RPBE on r²SCAN geometries run on ZrN (zirconium nitride) (Fm-3m), substitutional Fe impurity at the N site, rich limits set by the pure elements or spontaneous vacancies, ignoring other compounds (remark: not checked against measurements) finished: defect formation energy of dissolved Fe, Zr-rich chemical potentials, bulk Fe reference = 2.75 eV, defect formation energy of dissolved Fe, N-rich chemical potentials, bulk Fe reference = 4.72 eV
r2SCAN run on amorphous In-Ga oxide (In:Ga = 2:1), O atom (bonded to 3 In and 1 Ga; 2.78 Å from the defect) at an O vacancy (charge 0; the missing O was bonded to 1 In and 2 Ga; nearest metals Ga at 1.5 Å, In at 2.1 Å, Ga at 2.1 Å, In at 3.0 Å and In at 3.5 Å) (remark: such values missed their lab check; a learned potential made the glass) finished: ¹⁷O quadrupole coupling constant (C_Q) = 2.24 MHz, quadrupolar asymmetry = 0.67
r²SCAN on HSE06 geometries run on tetragonal rutile SnO2, substitutional Al impurity at the Sn site paired with a substitutional F impurity at the O site, charge +1, spin 1/2, about Cs symmetry, nucleus: Sn with 6 O at 2.05 to 2.11 Å, 4.62 Å from the atom with the most spin, mean of 2 alike (remark: the isotropic part lacks core polarization) finished: isotropic component of the tin-119 hyperfine tensor = 49.3 MHz, ¹¹⁹Sn dipolar hyperfine coupling T (A∥ = a_iso + 2T) = -1.14 MHz
r²SCAN+rVV10 run on hydroxylated monoclinic HfO2(-111) slab carrying 2.3 bridging and 2.3 terminal OH groups per square nanometer, band of the O-H stretch of hydrogen-bonded OH bonded to two Hf (the lower in wavenumber of 2 such; one mode per cell) at the reacting site before the step O-H* + O-MoO2Cl* → (O)2MoO2* + HCl (earlier: MoO2Cl2 binds at O-H and loses Cl as HCl), 1.3 nm² cell (remark: not checked against measurements; other bonds also changed, which the equation doesn't show) finished: IR intensity per cell with the field normal to the surface = 22 km/mol